Compound; Space group; System; Theory; Remark; Result
loss of one H atom from adsorbed NH3 to the Rh(111) surface, leaving NH2* and H*, at a chlorine precoverage of 4.0 atoms per nm²; -; surface cell area 1.01 nm²; harmonic transition-state theory on r²SCAN+rVV10//rev-vdW-DF2; "the same calculation in rev-vdW-DF2 missed its lab check on clean surfaces' barriers; the slab's lower magnetic state isn't used"; "log10 of the forward rate constant in s⁻¹ at 200 °C -2.2; log10 of the forward rate constant in s⁻¹ at 300 °C 0.4; log10 of the forward rate constant in s⁻¹ at 400 °C 2.2; 300 °C reverse rate constant per site at unit coverages, log10(k/s⁻¹) 3.7; log₁₀ of the reaction probability per gas-surface collision at 300 °C, without blocking by the layer -4.6"
bare alpha-Al2O3 (0001); -; "surface Al atom (bonded to 3 O, and to N of the adsorbate; 0.3 Å above the adsorbate-free surface's top heavy atom) beside intact adsorbed SiH2(NHtBu)2, θ = 0.73 nm⁻²"; HSE06 ΔSCF on r²SCAN+rVV10 geometries; "its lab check passed, but had no case like this; partly dissociated, with a bond stretched by over 18%; its calibration, in a metal, may not carry over; a bond of the surface opens"; Al 2p3/2 core-level binding energy (CLBE, from the surface's pre-adsorption vacuum level, aligned to one measured peak) 77.79 eV
H3O⁺-assisted Si–O bond scission by HF in the aluminum silicate cluster Si(OH)3-OAl(OH)2(H2O) in water; -; explicit solvation by 3 extra waters, 1 molar etchant in preassociated form, associative channel; r²SCAN-D4/SMD//B3LYP-D4; "this method missed its lab check; the metal has fewer neighbors than in many solids, so may react far more easily than its film; the metal may hold too few waters; forms with a further bridge, which can be much lower, were left out"; "overall free-energy barrier ΔG‡ (25 °C, largest climb from the reactants or any earlier minimum) 53.5 kJ/mol; per-bond log10 TST rate (rate in s⁻¹) for 1 M preassociated etchant at T = 25 °C 3.4"
sublimation Al3(OMe)3Cl6(s) → Al3(OMe)3Cl6(g); -; molecular crystal, space group P21/c, Z = 4 in the primitive cell; r²SCAN-D4//rev-vdW-DF2; the same calculation in rev-vdW-DF2 missed its lab check on differences between like compounds; "sublimation energy at 0 K without ZPE 111.7 kJ/mol; latent heat of sublimation at 298 K 105.8 kJ/mol; D4 dispersion contribution to the static sublimation energy 58.8 kJ/mol"
diamond cubic Si; Fd-3m; interstitial Pd, with the pure elements as reservoirs; r²SCAN with HSE06 band edges; "a lower state may be missing; not checked against measurements"; "E_form (EF at midgap) 0.76 eV; most stable charge state with the Fermi level at midgap 0.00 e"
individual Mo ad-atom on Mo(110) whose topmost layer has one in four atoms replaced by Ge; -; -; r²SCAN+rVV10; the added element's arrangement is assumed; "nearest-neighbour distance to Mo at the preferred adsorption site 2.35 angstrom; had at the global-minimum site (zero at the clean surface's outermost atom) 1.57 angstrom; net Bader charge at the lowest-energy adsorption site -0.02 e; absolute Hirshfeld spin moment of the adatom at its most stable site 0.00 Bohr magnetons"
the aqueous half-reaction [Co(OH)4(H2O)2]⁻ + H⁺ + e⁻ ⇌ [Co(OH)3(H2O)2]⁻ + H2O; -; -; PBE0-D3(BJ)/SMD//B3LYP-D4 with 12 explicit outer waters; the method's mean absolute error on like measurements is 0.19 V; E° vs SHE 1.62 V
amorphous In-Ga-Zn oxide (In:Ga:Zn = 1:4:1); -; "O vacancy (charge +1; the missing O was bonded to 3 Ga; nearest metals Ga at 1.7 Å, Ga at 2.0 Å, Ga at 2.1 Å, Ga at 2.8 Å and Ga at 3.4 Å)"; LAK on r²SCAN geometries; "not checked against measurements; a learned potential made the glass; this form is never the stable one in HSE06"; "RMS field spread σB of the whole In, Ga and H EPR hyperfine pattern about its center of gravity 83.7 mT; overall ESR hyperfine broadening from In, Ga and H nuclei (standard deviation σ, single dominant nucleus excluded) 18.1 mT; PR_spin (fraction of cell, ≈170 atoms) 0.036"
the gas-phase dissociation RuOF2 → RuOF + F; -; -; r²SCAN-D4//ωB97X-D3(BJ); "not checked against measurements; a ground state's spin is unsure"; bond dissociation energy D_0 4.55 eV
gas-phase reaction e + SnF3Br → SnF3 + Br⁺ + 2e; -; -; PBE0-D3(BJ)//ωB97X-D3(BJ); not checked against measurements; thermodynamic energy threshold E_thr at 0 K 14.76 eV
PtSi; Pnma; free-standing 1.19 nm thick (001) film, 16 atomic planes, Si termination top and bottom, bulk-truncated d12(Si–Pt) = 0.66 Å, 300 K, I ∥ [100]; r2SCAN; not checked against measurements; "conductance per unit width in the ballistic limit (Fermi energy shifted by -0.2 eV) 4.94 G₀/nm; conductance per unit width in the ballistic limit (Fermi energy shifted by -0.1 eV) 4.44 G₀/nm; conductance per unit width in the ballistic limit (Fermi energy shifted by +0.1 eV) 4.22 G₀/nm; conductance per unit width in the ballistic limit (Fermi energy shifted by +0.2 eV) 5.21 G₀/nm"
amorphous InGaZnO4; -; In atom (bonded to 5 O at 2.10 to 2.20 Å), defect-free, melt-quenched sample 2; r2SCAN; "such values missed their lab check, which had only other elements; a learned potential made the glass"; "¹¹⁵In C_Q 188 MHz; electric field gradient asymmetry parameter 0.68"
CCC adsorbed on the Ir(211) surface; -; -; optB88-vdW//rev-vdW-DF2; the same calculation in rev-vdW-DF2 missed its lab check; formation energy referenced to gas-phase CH4 and H2 4.64 eV
oxygen vacancy in amorphous Ga–Zn–O (Ga:Zn = 1:5); -; 150-atom model no. 6, EF = E_CBM, chemical potential from ½O2; HSE06 (relaxed in HSE06); "a learned potential made the glass; not checked against measurements; corrected for the glass's own relaxation"; E_f at the most stable site (q = +2) 2.62 eV
neutral Si–O bond hydrolysis in Si(OH)3–OSi(OH)3 (SiO2 cluster model) in water; -; +2 explicit H2O, pure H2O, associative; ωB97M-V/SMD//B3LYP-D4; this method missed its lab check; "electronic energy of the reactant complex relative to the isolated reactants -62.5 kJ/mol; electronic energy of the first transition state (Si-O bond formation) relative to the separated reactants -13.3 kJ/mol; electronic energy of INT1 (adduct) relative to the isolated reactants -19.9 kJ/mol; relative electronic energy of TS2 (H transfer, separated reactants as zero) 11.1 kJ/mol; electronic energy of the second reaction intermediate (adduct) measured from the reactants at infinite separation 9.2 kJ/mol; Eel(TS3, Si–O breaking and H transfer) − Eel(separated reactants) 23.5 kJ/mol"
amorphous SiO2 with 4.1×10¹⁴ OH/cm²; -; reaction O-H* + SiH3Cl → O-SiH2Cl* + H2, cell footprint 1.45 nm², gas pressure set to 10 Pa; transition-state theory on ωB97M-V//r²SCAN+rVV10; "r2SCAN+rVV10 missed its lab check on sticking probabilities; one patch of a glass that a learned potential made; the slab has a lower form; with estimated vibrations"; "lg(r_net / s⁻¹) per site, competing pathways excluded, T = 150 °C -8.8; lg(r_net / s⁻¹) per site, competing pathways excluded, T = 250 °C -7.0; lg(r_net / s⁻¹) per site, competing pathways excluded, T = 350 °C -5.8; lg(r_net / s⁻¹) per site, competing pathways excluded, T = 450 °C -4.9"
atomic H adsorbed on bare TaC(100); -; coverage 0.78 per nm²; RPBE; the same calculation in r2SCAN+rVV10 missed its lab check; "adsorption energy (negative if bound) -2.24 eV; adsorption energy with respect to 1/2 H2(g) 0.05 eV"
a-In–Ga–Zn–O with cation ratio In:Ga:Zn = 2:2:1; -; O atom (bonded to 4 In at 2.11 to 2.28 Å), defect-free, melt-quenched sample 2; r2SCAN; "such values missed their lab check; a learned potential made the glass"; "¹⁷O QCC (C_Q) 1.84 MHz; electric field gradient asymmetry parameter 0.71"
a-In–Ga–Zn–O with cation ratio In:Ga:Zn = 4:2:3; -; "O atom (bonded to 2 In and 1 Zn; 2.98 Å from the defect) at an O vacancy holding one H (charge +1; as H on metal; the missing O was bonded to 3 In; nearest metals In at 2.1 Å, In at 2.2 Å, In at 2.4 Å, In at 3.1 Å and In at 3.2 Å)"; r2SCAN; "such values missed their lab check; a learned potential made the glass"; "¹⁷O QCC (C_Q) 5.41 MHz; electric field gradient asymmetry parameter 0.48"
4H-SiC; P6_3mc; C_Si, 4H polytype, charge 0, on the Si site with 4 C at 1.88 to 1.89 Å, atom: C with 4 C at 1.67 to 1.68 Å, part of the defect; r²SCAN ΔSCF; such values missed their lab check; "C 1s core-level binding energy shift relative to the average over C sites in the perfect crystal 3.40 eV; initial-state component of the C 1s XPS chemical shift, referenced to the mean of all carbon sites in the defect-free crystal 3.60 eV; final-state term of the C 1s CLS (referenced to the mean of all C sites in the defect-free bulk) -0.20 eV"
F-doped β-Ga2O3 (C2/m, 5.56% of O sites substituted, 3.2×10²¹ cm⁻³); -; neutral dopant in a periodic supercell, site coordinated by 3 Ga (1 tetrahedral), undoped r2SCAN lattice parameters, Cs site symmetry, without SOC; r2SCAN; "the same calculation in HSE06 missed its lab check; another form is close in energy, and other methods may prefer it"; "calculated energy gap change of the dopant-free host with an equal number of excess electrons in a homogeneous neutralizing background -0.043 eV; optical band gap widening (undoped host, same electron concentration, jellium background) 1.880 eV; optical effective mass of the undoped host with the same number of electrons added in a jellium background 0.591 m₀; Drude plasma frequency of the pristine host with the same electron concentration and a uniform compensating background 2.72 eV"
a C vacancy near the interface of SiO2 on 4H-SiC(11-20); -; 6.8 Å into the 4H-SiC from interface 2, at a site bonded to 4 Si, Fermi level at the VBM of 4H-SiC, against graphite; HISS; "one site in one model; not checked against measurements"; "ΔEf, charge state +2 1.39 eV; ΔEf, charge state +1 3.30 eV; ΔEf, charge state 0 5.29 eV; ΔEf, charge state -1 8.50 eV; ΔEf, charge state -2 11.59 eV"
zincblende Si0.5Ge0.5; F-43m; N_Si, an ordered alloy, charge 0, spin 1/2, about Td symmetry, nucleus: Ge with 4 Si at 2.40 to 2.41 Å, 8.05 Å from the atom with the most spin, mean of 12 alike; PBEsol on HSE06 geometries; "rough, as it's sensitive to the k-mesh; the isotropic part lacks core polarization"; "isotropic ⁷³Ge hyperfine constant -5.13 MHz; anisotropic ⁷³Ge hyperfine coupling constant b (A∥ = a + 2b) -0.09 MHz"
an isolated pair of neutral Ga and Sn atoms; -; lowest electronic state found; scalar-relativistic r²SCAN; -; "HOMO level at 1.3 Å separation -5.75 eV; HOMO level at 1.4 Å separation -5.53 eV; HOMO level at 1.5 Å separation -5.34 eV; HOMO level at 1.6 Å separation -5.17 eV; HOMO level at 1.8 Å separation -4.86 eV; HOMO level at 2 Å separation -4.59 eV"
amorphous HfO2 and amorphous SiO2 between TiN(001) electrodes with 1.7 more O per nm²; -; "Ti atom (bonded to 1 O at 2.05 Å and 5 N at 2.06 to 2.15 Å; in the electrode's outer plane against the amorphous HfO2) in a stack"; PBEsol ΔSCF on r²SCAN geometries; "atoms' shifts narrowly missed their lab check; one small model of the interface"; "Ti 2p3/2 core-level binding energy referenced to EF and calibrated against one experimental peak 455.75 eV; EB(Ti 2p) − mean EB(Ti 2p, electrode interior) 0.17 eV; Ti 2p BE shift due to initial-state effects, relative to the average BE inside the electrode 0.19 eV; final-state contribution to the Ti 2p core-level shift relative to the mean line inside the electrode -0.02 eV"
PtYAs; P6_3/mmc; r2SCAN-relaxed structure; HSE06 + Boltzmann transport with a constant relaxation time; "the same calculation in r2SCAN missed its lab check on Hall coefficients for a constant mean free path; so anisotropic that a polycrystal's value can lie far from the mean"; "weak-field ordinary Hall coefficient at 295 K with the magnetic field along the a axis -3.14 ×10⁻¹⁰ m³/C; ordinary part of the weak-field Hall coefficient at 295 K for H//c (RH < 0 if electron-like) 33.5 ×10⁻¹⁰ m³/C; directional mean of the ordinary Hall coefficient for ωcτ ≪ 1 at 295 K (RH < 0 for electrons) 9.08 ×10⁻¹⁰ m³/C"
gaseous InMe2⁺; -; singlet, cation of: dimethylindium; ωB97X-D3(BJ); -; "distance from central In to ligand C 2.081 angstrom; angle subtended at In by two C atoms 180 °"
HfO2 with an interfacial layer of SiO2 on Si0.75Ge0.25(001) strained to match silicon; -; "Si atom (bonded to 3 O at 1.62 to 1.67 Å and 1 Si at 2.52 Å; 1.4 Å from the defect's centre; 2.4 Å into the amorphous SiO2 from the Si0.75Ge0.25/SiO2 interface at the channel's upper face) at an O vacancy (charge 0; 2.2 Å into the amorphous SiO2 from the Si0.75Ge0.25/SiO2 interface at the channel's upper face) in a stack"; PBEsol ΔSCF on HSE06 geometries; "atoms' shifts narrowly missed their lab check; one small model of the interface; the alloy is an ordered stand-in; the frozen core made Si's shifts 12% too large in test molecules"; "change in the same atom's Si 2p binding energy on introducing the defect -0.68 eV; Si 2p chemical shift due to initial-state effects, relative to the same atom in the defect-free system -0.10 eV; final-state contribution to the Si 2p core-level shift relative to the same atom without the defect -0.58 eV"
Ru; P6_3/mmc; Be_Ru; LAK + defect scattering theory; -; isotropic average of the dilute-limit defect resistivity per at.% 6.82 μΩ cm per at.%
gaseous BMe2(O2CH); -; name: (formato)dimethylborane; ωB97M-V//ωB97X-D3(BJ); not checked against measurements; "first vertical ionization energy 11.04 eV; adiabatic ionization energy 9.83 eV"
polar α-In2Se3-type monolayer Ga2Se3 covered with a monolayer of PtSe2; -; 1×1 stacked on 1×1, lattice mismatch accommodated by straining the polar layer, when its dipole moment, initially directed away from PtSe2, is reversed; rev-vdW-DF2 with spin-orbit coupling; not checked against measurements; "shift of the PtSe2 conduction band minimum relative to that of the polar layer -0.930 eV; change in the average electrostatic potential at the PtSe2 atoms relative to that at the polar-layer atoms 0.989 V"
BN; F-43m; B_N, most favourable atomic arrangement for each defect charge; r2SCAN; "the spin is unsure; not checked against measurements"; "defect relaxation volume for q = 0 4.6 Å^3; biaxial strain coefficient of the defect formation energy ((001) plane, tensile positive), lowest value over all orientations, charge state 0 -217 meV/%; max. slope of formation energy vs. (001) biaxial tensile strain across orientational variants of the defect, charge 0 -154 meV/%; strain derivative of the defect formation energy for uniaxial stress along [110] (tensile strain positive), charge state 0, minimum over defect orientations -142 meV/%; dE_f/dε for uniaxial stress ∥ [110] (ε > 0 in tension, q = 0, max. over orientations) -76 meV/%"